{"formula": "a-SiO2 slab with 4.1 surface OH per nm²", "case": "(2,4-dimethylpentadienyl)(ethylcyclopentadienyl)ruthenium adsorbed on a full inhibitor layer of butylphosphonic acid (bound by BuPO3H2 + OH* → PC4H10O3* + H2O; 3.4 per nm²), 1.45 nm² periodic slab model", "xc": "r2SCAN+rVV10", "remark": "one patch of a glass that a learned potential made; the slab has a lower form", "shortest distance from the molecule's H to an inhibitor's O [Å]": 2.44, "height of the precursor's Ru above the undisturbed layer's top heavy atom [Å]": 0.0, "net Bader charge of the adsorbed molecule [e]": 0.02}